DFT results

compound	system	method	remark	distance from In to its nearest bonded As neighbour [angstrom]	max. In-As bond distance [angstrom]	length of the In-O bond to the adsorbed species [angstrom]
InAs(110) (clean surface)	surface In atom (bonded to 3 As, and to O of the adsorbate; 0.6 Å below the adsorbate-free surface's top heavy atom; one of 2 alike) beside the adsorbed product of the step MoO2Cl2 → MoO2Cl* + Cl*, coverage = 0.64/nm2	r2SCAN+rVV10	the product may have lower forms	2.61	2.64	2.42